First-principles data

When Ra$_{5}$PS$_{3}$ (space group Cm) is calculated with r²SCAN+rVV10, the average volume per atom is 40.5 A^3/atom.

We ran r2SCAN on Ni3Ir2Zn4GeSb (space group P3m1) (remark: the magnetic order is undecided) and found that its maximum local magnetic moment is 0.38 μ_B, its magnetic polarization J is 0.07 T, its abs((N_↑ − N_↓)/(N_↑ + N_↓)) at E$_{F}$ is 37 % and its energetic preference for ferromagnetism over the lowest-lying alternative ordering is 1 meV per magnetic atom.

We ran r²SCANh on Sn$_{2}$NaAs$_{3}$ (space group Cmc2$_{1}$) and found that its net magnetization is 0.00 μB per atom.

When Ca5In2Te6 (space group R-3m) is calculated with r2SCAN, the net magnetization is 0.00 μB per atom.

We ran r2SCAN on TaRuSn$_{2}$Zr$_{12}$O$_{32}$ (space group I-42m) and found that its average volume per atom is 11.2 A^3/atom.

When a Zr$_{3}$MgC$_{2}$N$_{2}$(100) slab (space group I4/mmm) is calculated with r2SCAN, the electron work function is 3.49 eV.

We ran r2SCAN on Zn$_{8}$Ni$_{8}$B (space group I4/mmm) (slab: large) (remark: +0.72 eV on another face) and found that its H$_{2}$O adsorption energy minus NH$_{3}$ adsorption energy with the r2SCAN meta-GGA functional is 0.31 eV.

We ran r2SCAN on H$_{3}$P$_{5}$O$_{9}$ (space group P-1) (NM calculation) and found that its E$_{form}$ is -1.63 eV per atom.

When leiteite zinc metaarsenite is calculated with HSE06, the calculated smallest valence-to-conduction band separation at the same k-point is 5.00 eV and the calculated E$_{g}$ (with SOC) is 4.84 eV.

When a RuAg$_{24}$Sb$_{7}$O$_{32}$(001) slab (space group C2) is calculated with r2SCAN, the surface energy per unit area is 0.69 J m⁻².

We ran r²SCAN+U on Mn$_{4}$Mg$_{21}$Ca$_{3}$O$_{32}$ (space group Cmmm) and found that its B$_{0}$ is 145 GPa.

We ran r2SCAN on a (010)-oriented surface of ZnGeO$_{3}$ (zinc metagermanate) (space group C2/c) and found that its surface energy per unit area is 0.74 J m⁻².

We ran r²SCAN+rVV10 on HfSb$_{2}$S$_{5}$ (space group R-3m) and found that its rigidity modulus is 22 GPa and its tensile modulus is 55 GPa.

We ran r²SCAN+DMFT at 600 K with a fixed double counting on CuNi$_{3}$N (space group Pm-3m) (double counting: fixed, kelvin: 600) and found that its smaller of the magnetic-ion shares of the valence and conduction band edge states in DMFT, taken as 0 when no gap exists or a wide band sets it is 0.00 %.

When AgCa (space group Cmcm) is calculated with r2SCAN, the crystal density is 4.58 g/cm³, the energy relative to competing phases is -31 meV atom⁻¹, the crystal binding energy relative to isolated atoms is 2.78 eV per atom and the electronic DOS g(E$_{F}$) is 0.62 per eV per atom.

When Cs3RbLi3Te3 (space group P4/nmm) is calculated with r²SCAN+rVV10, the B$_{0}$ is 11 GPa.

When HfZn (space group Cmcm) is calculated with PBEsol, the B$_{0}$ is 123 GPa.

When HfSb (space group P6$_{3}$/mmc) is calculated with r²SCAN+rVV10, the crystal density is 10.16 g/cm³, the crystal binding energy relative to isolated atoms is 5.34 eV per atom and the electronic DOS g(E$_{F}$) is 0.526 per eV per atom.

When an ordered Hg$_{0.75}$Zn$_{0.25}$Te(110) slab (space group I-42m) is calculated with r²SCAN+rVV10, the surface energy per unit area is 0.30 J m⁻².

We ran HSE06+D3 on InSeO5H (space group P-1, #2) and found that its calculated band gap is 4.86 eV.

When a TaNiNdCaO$_{6}$(011) slab (space group P-1) is calculated with r²SCAN+U (remark: about 1.7 eV more on a face of like energy; 4f levels left out), the depth of the conduction band minimum below the vacuum level in semilocal DFT is 1.10 eV and the semilocal ionization energy is 5.12 eV.

We ran r²SCANh on Y8Al15TcN24 (space group P1) and found that its average volume per atom is 12.4 A^3/atom.

We ran r²SCAN+rVV10 on Ti$_{5}$S$_{2}$ (space group I4/mmm) and found that its maximum local magnetic moment is 1.16 μ_B, its magnetic polarization J is 0.00 T, its abs((N_↑ − N_↓)/(N_↑ + N_↓)) at E$_{F}$ is 0.00 % and its energetic preference for ferromagnetism over the lowest-lying alternative ordering is -43 meV per magnetic atom.

Experiment gives CO2 (solid, Pa-3) a Young's modulus of 13.12 GPa (80 K). When CO$_{2}$ (carbon dioxide) (space group R-3c) is calculated with r²SCAN+rVV10, the rigidity modulus is 5 GPa and the tensile modulus is 12 GPa.